Simulation summary

AlInN3Sc in Cm, monoclinic, ordered, space group Cm, 29% unlike pairs; r2SCAN+rVV10 (remark: doubtful: it includes the strain energy of another functional's geometry); formation energy -1.27 eV per atom
Bi2P2S3 in R-3m, rhombohedral; RPBE; formation energy 0.16 eV per atom